OH adsorbed on Ir(100); rev-vdW-DF2; shortest O–Ir bond length between adsorbate and surface: 2.10 Å; O–H bond distance in the adsorbate: 0.98 Å